Crystal & Symmetry & Method & Result \\
\hline
SnHgCu$_{2}$TeSe$_{3}$ & Cm, #8 & r2SCAN+rVV10 & averaged Cu self-IFC 63 N/m; averaged Hg self-IFC 65 N/m; averaged Sn self-IFC 161 N/m; averaged Te self-IFC 127 N/m; averaged Se self-IFC 120 N/m \\
NiGeF$_{6}$ & P$\bar{3}$1c, #163 & r2SCAN+U & averaged Ni self-IFC 209 N/m; averaged Ge self-IFC 582 N/m; averaged F self-IFC 169 N/m \\
RhZnCuO$_{4}$ & Imma, #74 & r2SCAN meta-GGA & averaged Cu self-IFC 251 N/m; averaged Zn self-IFC 147 N/m; averaged Rh self-IFC 543 N/m; averaged O self-IFC 211 N/m \\
GeSe & R$\bar{3}$m, #166 & r2SCAN+rVV10 & averaged Ge self-IFC 101 N/m; averaged Se self-IFC 100 N/m \\
PdMnAsO$_{6}$ & C2/c, #15 & r2SCAN+U & averaged Mn self-IFC 213 N/m; averaged Pd self-IFC 681 N/m; averaged As self-IFC 482 N/m; averaged O self-IFC 251 N/m \\
SnIn$_{4}$CuS$_{8}$ & R3m, #160 & r2SCAN meta-GGA & averaged Cu self-IFC 38 N/m; averaged In self-IFC 118 N/m; averaged Sn self-IFC 124 N/m; averaged S self-IFC 109 N/m \\
LaBS$_{3}$ & P2$_{1}$/m, #11 & r2SCAN meta-GGA & averaged La self-IFC 87 N/m; averaged B self-IFC 307 N/m; averaged S self-IFC 162 N/m \\
KErO2 & R-3m & r2SCAN meta-GGA & averaged K self-IFC 55 N/m; averaged Er self-IFC 246 N/m; averaged O self-IFC 139 N/m \\
Cu$_{2}$Mg$_{2}$Sr$_{3}$As$_{4}$ & P$\bar{3}$m1, #164 & r2SCAN meta-GGA & averaged Sr self-IFC 71 N/m; averaged Mg self-IFC 96 N/m; averaged Cu self-IFC 63 N/m; averaged As self-IFC 108 N/m \\
Ni2GaSbO6 & R3 & r2SCAN+U & averaged Ni self-IFC 221 N/m; averaged Ga self-IFC 238 N/m; averaged Sb self-IFC 556 N/m; averaged O self-IFC 231 N/m \\
denningite-type MnCuTe$_{4}$O$_{10}$ & - & r2SCAN+U & averaged Cu self-IFC 178 N/m; averaged Mn self-IFC 121 N/m; averaged Te self-IFC 424 N/m; averaged O self-IFC 208 N/m \\
InFeTeO$_{6}$ & P4$_{2}$nm, #102 & r2SCAN+U & averaged Fe self-IFC 223 N/m; averaged In self-IFC 287 N/m; averaged Te self-IFC 687 N/m; averaged O self-IFC 232 N/m \\
VB$_{2}$F$_{8}$ & C2/m, #12 & r2SCAN+U+rVV10 & averaged V self-IFC 227 N/m; averaged B self-IFC 591 N/m; averaged F self-IFC 237 N/m \\
SmLiGe & P$\bar{6}$2m, #189 & r2SCAN meta-GGA & averaged Li self-IFC 46 N/m; averaged Sm self-IFC 100 N/m; averaged Ge self-IFC 91 N/m \\
Be$_{4}$TeO$_{7}$ & F$\bar{4}$3m, #216 & r2SCAN meta-GGA & averaged Be self-IFC 269 N/m; averaged Te self-IFC 807 N/m; averaged O self-IFC 315 N/m \\
BaFeSn2F8 & P-1 & r2SCAN+U & averaged Ba self-IFC 84 N/m; averaged Fe self-IFC 165 N/m; averaged Sn self-IFC 183 N/m; averaged F self-IFC 75 N/m \\
Na3Co(NO2)6 & R-3 & r2SCAN+U & averaged Na self-IFC 48 N/m; averaged Co self-IFC 440 N/m; averaged N self-IFC 779 N/m; averaged O self-IFC 400 N/m \\
Be$_{5}$Sc & P6/mmm, #191 & r2SCAN meta-GGA & averaged Sc self-IFC 164 N/m; averaged Be self-IFC 135 N/m \\
FeCu$_{3}$S$_{4}$ & P$\bar{4}$3m, #215 & r2SCAN meta-GGA & averaged Cu self-IFC 94 N/m; averaged Fe self-IFC 213 N/m; averaged S self-IFC 135 N/m \\
La3PtO7 & Cmcm & r2SCAN meta-GGA & averaged La self-IFC 171 N/m; averaged Pt self-IFC 619 N/m; averaged O self-IFC 146 N/m \\
AlNa$_{3}$As$_{2}$ & Ibam, #72 & r2SCAN meta-GGA & averaged Na self-IFC 32 N/m; averaged Al self-IFC 131 N/m; averaged As self-IFC 101 N/m \\
EuRu$_2$As$_2$ & I4/mmm & r2SCAN meta-GGA & averaged Eu self-IFC 60 N/m; averaged Ru self-IFC 222 N/m; averaged As self-IFC 194 N/m \\
BaTeF$_{6}$ & Fdd2, #43 & r2SCAN meta-GGA & averaged Ba self-IFC 99 N/m; averaged Te self-IFC 494 N/m; averaged F self-IFC 111 N/m \\
WTaCa$_{2}$O$_{6}$ & P2$_{1}$/c, #14 & r2SCAN+U & averaged Ca self-IFC 117 N/m; averaged Ta self-IFC 502 N/m; averaged W self-IFC 400 N/m; averaged O self-IFC 203 N/m \\